Within LAK on r2SCAN geometries, a Ga atom (bonded to 4 O; 3.47 Å from the defect) at an O vacancy (charge +2; the missing O was bonded to 4 In; nearest metals In at 1.8 Å, In at 2.3 Å, In at 2.5 Å, In at 2.8 Å and Ga at 3.5 Å) in indium gallium oxide (amorphous, 2 In per 1 Ga) (remark: such values missed their lab check; a learned potential made the glass; includes a lasting rearrangement of the glass) is found to have a quadrupole coupling C_Q of ⁷¹Ga of -10.2 MHz.

Within rev-vdW-DF2, an ordered monolayer of the amine C6H7N (R-NH2 → RNH2*, R = phenyl) on bare MgO(100) surface (packing density 3.25 molecules/nm², 2 per supercell) (remark: this kind of calculation missed its lab check) is found to have a monolayer thickness (from the uncoated surface's top atom to the molecules', not counting H) of 4.8 Å.

A Ga atom (bonded to 4 O at 1.80 to 1.90 Å) (the 4th highest in coupling of 5 such) in indium gallium oxide (amorphous, 1 In per 2 Ga) (defect-free, melt-quenched sample 6) was studied in HSE06 on r2SCAN geometries (remark: such values missed their lab check; a learned potential made the glass), where its quadrupole coupling C_Q of ⁷¹Ga equals -16.4 MHz.

A Zn atom (bonded to 4 O; 3.44 Å from the defect) at an O vacancy holding two H (charge 0; as two H on metals; the missing O was bonded to 4 Zn; nearest metals Zn at 1.7 Å, Zn at 2.0 Å, Zn at 2.1 Å, Zn at 2.6 Å and In at 3.1 Å) in amorphous In-Zn oxide (In:Zn = 1:5) was studied in r²SCAN (remark: such values missed their lab check; a learned potential made the glass), where its quadrupole coupling C_Q of ⁶⁷Zn equals 14.8 MHz and its field-gradient asymmetry η equals 0.68.

A H_i-W_Hf pair in monoclinic HfO2 (charge 0, spin 1/2, about C1 symmetry, nucleus: W with 1 H at 1.64 Å and 7 O at 2.01 to 2.23 Å, part of the defect and with the most spin) was studied in PBEsol on HSE06 geometries (remark: transition-metal guests' couplings missed their lab check; much of the isotropic part may be the PAW potential's error; the PAW potential made test molecules' isotropic parts too large; the orbital term is left out, and may be large; the isotropic part lacks core polarization), where its isotropic ¹⁸³W hyperfine coupling a equals -139 MHz.

a single silicon atom on the (100) face of nickel was studied in RPBE, where its energy change on exchange with a surface atom equals 0.040 eV.

Vacancy-mediated migration of Pd in Ni2Al3 [No. 164] (substitutional on the Ni site, paired with V_Ni) was studied in r²SCAN (remark: not checked against measurements; the whole cell distorts, so it may depend on the cell's size; activation energies built on it missed their lab check), where its migration barrier (within the (001) plane) equals 2.63 eV, its upper bound on the migration barrier (in all three dimensions) equals 2.71 eV and its top of the highest hop in which the guest moves (above the lowest guest-vacancy pair) equals 2.54 eV.

The band of the bend of SiH bonded to three Si (10 modes per cell) at the reacting site before the step Si-H* + MoOCl4 → Si-MoOCl3* + HCl on H-passivated Si(100)-2×1 surface made up of H–Si–Si–H dimers (1.2 nm² supercell) was studied in r2SCAN+rVV10, where its harmonic wavenumber (intensity-weighted mean) equals 619 cm-1 and its harmonic wavenumber with D in place of H equals 457 cm-1.

Vanadium on the Ti site in rutile TiO2 (net magnetization 0 μB (q = +1), 1 μB (q = 0)) was studied in HISS (remark: depends on the cell's size; the host also self-traps holes; such barriers missed their lab check, and real ones can be far lower), where its classical capture barrier from the configuration-coordinate curves (hole capture at charge 0) equals 0.06 eV and its Marcus capture barrier (hole capture at charge 0) equals 0.01 eV.

BP (F-43m) with Si on 1.56% of the P sites (6.7×10²⁰ cm⁻³) (periodic array of neutral dopants, at the undoped r2SCAN lattice, no spin-orbit coupling) was studied in TASK on r2SCAN geometries (remark: not checked against measurements), where its number of free holes per dopant equals 1.

niobium cluster containing 6 atoms on alpha-cristobalite SiO2(101), single silanol density 4.9 per nm² (lowest-energy structure found, unreacted with the surface) was studied in GGA-PBEsol (remark: the same calculation in r2SCAN+rVV10 missed its lab check; rests on an intact structure that is metastable against reacting with the surface; the program warned about an electronic state), where its binding energy per atom against free atoms (positive if bound) equals 5.06 eV.

An Al atom (bonded to O and 2 C) of intact adsorbed AlMe2(OiPr) on bare Al(111) (coverage 0.91 per nm²) was studied in r2SCAN on r2SCAN+rVV10 geometries, where its Bader charge of Al (ground state) equals 2.08 e, its Bader charge of Al (with the core hole, counting its charge) equals 1.47 e and its adsorbate's gain of Bader electrons with the core hole (which overstates the charge transfer) equals 1.23.

Within HSE06 ΔSCF on r2SCAN+rVV10 geometries, an Al atom (bonded to 4 Cl) of intact adsorbed Al2Cl6 on hydroxyl-terminated α-Al2O3(0001) at a bridging OH coverage of 15.3 nm⁻² (surface coverage 0.73 nm⁻²) (remark: its lab check passed, but had no case like this; partly dissociated, with a bond stretched by over 18%) is found to have a core-level Al 2p3/2 binding-energy shift (relative to the substrate's own line) of 1.25 eV.

Within HSE06 on r2SCAN+rVV10 geometries, a bilayer of BiTeBr (Te-Bi-Br from the bottom) on BiTeBr (Br-Bi-Te from the bottom) in AcB CaB stacking (sites lettered from the bottom, anions in capitals) (remark: not checked against measurements) is found to have a mean electrostatic potential at the upper layer's atoms minus the lower's of -36.1 mV.

Within collision-limit rate theory on PW6B95-D3(BJ)//ωB97X-D3(BJ), the gas-phase ligand exchange ZrH2Cl2 + BH3 → ZrH3Cl + BH2Cl (remark: not checked against measurements; no saddle was found, and the real rate may be far lower; the pair may be trapped as a complex) is found to have a log10 of an upper bound on the rate constant in cm³ molecule⁻¹ s⁻¹ (100 °C, high-pressure limit) of -25.6, a log10 of an upper bound on the rate constant in cm³ molecule⁻¹ s⁻¹ (200 °C, high-pressure limit) of -22.0, a log10 of an upper bound on the rate constant in cm³ molecule⁻¹ s⁻¹ (300 °C, high-pressure limit) of -19.6 and a log10 of an upper bound on the rate constant in cm³ molecule⁻¹ s⁻¹ (400 °C, high-pressure limit) of -18.0.

Within LAK on r2SCAN geometries, an In atom (bonded to 5 O; to 6 O without the defect; 2.37 Å from the defect) at an O vacancy (charge 0; the missing O was bonded to 3 In and 1 Ga; nearest metals In at 1.5 Å, In at 2.4 Å, Ga at 2.5 Å, In at 2.6 Å and In at 2.8 Å) in indium gallium oxide (amorphous, 3 In per 1 Ga) (remark: such values missed their lab check, which had only other elements; a learned potential made the glass; it may ionize in a larger cell; includes a lasting rearrangement of the glass) is found to have a quadrupole coupling C_Q of ¹¹⁵In of 208 MHz.